DFT results

Ti2Pd3 (space group Cmcm), (010) surface, 4.7 Å film; DFT-r2SCAN; work function 4.37 eV
Fe4CoSi (space group P4/mmm), (110) surface, 7.9 Å film; DFT-r2SCAN; work function 4.82 eV
HfZrMo (space group I4mm), (100) facet, 8.4 Å slab; DFT-PBEsol; work function 3.43 eV
Hf3Co2Au3 (space group P-62m), (10-10) surface, 12.0 Å film; DFT-r2SCAN; work function 3.92 eV
Pt₄PdZn₅ (space group P4/mmm), (101) facet, 11.2 Å slab; r2SCAN+SOC; work function 4.36 eV
CoNiCuAl (space group F4̄3m), (110) facet, 4.0 Å slab; DFT-PBEsol; work function 4.71 eV
YNi₂In (space group P6₃/mmc), (101̄0) facet, 3.8 Å slab; r2SCAN+rVV10; work function 3.20 eV
CrSi (space group P4/nmm), (110) surface, 10.6 Å film; SCAN+rVV10; work function 4.69 eV; vs expt.: CrSi (P213): work function = 3.47 eV (298 K)
TiV₄Cr (space group C2/m), (010) facet, 8.3 Å slab; DFT-r2SCAN; work function 4.59 eV
HfNb₂VN₄ (space group P3m1), (112̄0) facet, 5.9 Å slab; DFT-PBEsol; work function 3.85 eV
C40 TiSi2 (space group P6222), (11-20) surface, 8.6 Å film; DFT-PBEsol; work function 4.09 eV; vs expt.: TiSi2 (Fddd): work function = 3.95 eV
Ta4Mo (space group R-3m), (10-11) surface, 11.5 Å film; DFT-r2SCAN; work function 3.65 eV
Pd₅Sn (space group Cmme), (110) facet, 6.8 Å slab; BEEF-vdW; work function 5.16 eV
Ti3Ir2NiGa3 (space group P-62m), (10-10) surface, 12.3 Å film; DFT-PBEsol; work function 4.44 eV
TiNb2Ru6Al3 (space group Immm), (001) surface, 12.9 Å film; DFT-r2SCAN; work function 4.54 eV
SrNi₄Sn₂, (101) film, thickness ~8 Å, Cu replacing the outermost Ni atoms; DFT-r2SCAN; work function 3.60 eV
Zr2Ir (space group I4/mcm), (101) surface, 4.3 Å film; DFT-r2SCAN; work function 3.64 eV
YFeIrSi₂ (space group I4̄m2), (100) facet, 4.0 Å slab; DFT-PBEsol; work function 4.16 eV
RuNiGeSi (space group P2₁), (001) facet, 4.6 Å slab; DFT-r2SCAN; work function 4.50 eV
Nb₂Au (space group P4/nmm), (100) facet, 6.7 Å slab; DFT (LDA); work function 3.63 eV
Pd₇Al₃ (space group C2/m), (110) facet, 15.4 Å slab; vdW-DF3-opt1; work function 4.89 eV
Ti₃W₄ (space group R3̄m), (0001) facet, 6.3 Å slab; HSE12s; work function 4.38 eV
Au₂Cu₈Ge, (100) film, thickness ≈ 13 Å, indices referred to the ordered cell; v2-sregTM; work function 4.89 eV
Ru2Ni2Cu3 (space group R3m), (11-20) surface, 5.1 Å film; HISS (remark: doubtful: the cells may be in different spin or electronic states, so their differences needn't come from the stated change); work function 4.29 eV